DFT results

| Formula | Case | Functional | Remark | Energy change on moving the solute from a substitutional site in bulk Ru to the segregation site [eV] |
|---|---|---|---|---|
| Ta solute at the (21-31) twin boundary in hexagonal close-packed Ru | substituting for Ru 0.2 Å from the boundary plane, one solute atom per 0.93 nm² | DFT (r2SCAN) | this method missed its lab check | -0.46 |